Computed values

Within HISS, Al_Si-v_Si in silicon-I (net spin 0 μB at charge +1 and 1 μB at charge 0) (remark: such barriers missed their lab check, and real ones can be far lower) is found to have a classical h⁺ capture barrier (CCD curve crossing, q_initial = 0) of 0.25 eV and a Marcus-theory energy barrier to hole capture, initial charge 0 of 0.20 eV. N_Si in β-silicon nitride in P63/m, #176 (net spin 1 μB at charge -4 and 0 μB at charge -5) was studied in HSE06 (remark: one charge is never the lowest (negative U); the same atoms are lower as another defect; an unsure charge correction; such barriers missed their lab check, and real ones can be far lower), where its classical electron capture barrier at charge -4 from the configuration coordinate diagram equals 0.03 eV and its Marcus barrier height for electron trapping at the defect with charge -4 equals 0.02 eV. Within HSE06, Hg_Ga in IGZO in P2/m, #10 (with its cations ordered, net spin 1 μB at charge 0 and 0 μB at charge -1) (remark: from an extrapolated curve; such barriers missed their lab check, and real ones can be far lower) is found to have a classical h⁺ capture barrier (CCD curve crossing, q_initial = -1) of 0.07 eV. Within HSE06, B_i in m-hafnium dioxide (net spin 1 μB at charge +2 and 0 μB at charge +1, in a metastable form at charge +2) (remark: one charge is never the lowest (negative U); the host also self-traps holes; such barriers missed their lab check, and real ones can be far lower) is found to have a classical h⁺ capture barrier (CCD curve crossing, q_initial = +1) of 0.51 eV and a Marcus-theory energy barrier to hole capture, initial charge +1 of 0.44 eV.